DFT results

compound; space group; case; theory; result
MnCoSi3; Pbcn; (021) surface, no spin; r²SCAN; workfunction 4.7 eV
Be₃H₂F₄; C2; -; TASK; computed difference between the minimum direct gap and the fundamental gap with the TASK functional 0.03 eV